Calculated properties

With r2SCAN, we obtain for an Al-on-B substitution (AlB) (site 1 of 2) in Ta2CrB6 in P6/mmm, hexagonal (on 1 of 24 sublattice sites) a density of states within about 0.4 eV of the Fermi energy of 0.248 states/eV per atom, a degree of spin polarisation around EF of 1.53 %, a net spin magnetisation per cell of 9.692 μ_B and a max. atomic spin moment ms of 2.514 μ_B.

Calculations on LiVF4 in Cmmm, orthorhombic with LDA yield a density of states within about 0.2 eV of the Fermi energy of 0.749 states/eV per atom, a degree of spin polarisation around EF of 100 % and a max. atomic spin moment ms of 1.468 μ_B.

With r2SCAN, we obtain for a sheet of ZrNCl an E_vac − E_VBM of 6.78 eV.

With TM, we obtain for CoInAgCu2 in Cmcm, orthorhombic a density of states within about 0.4 eV of the Fermi energy of 0.456 states/eV per atom, a degree of spin polarisation around EF of -28.52 % and a max. atomic spin moment ms of 1.669 μ_B.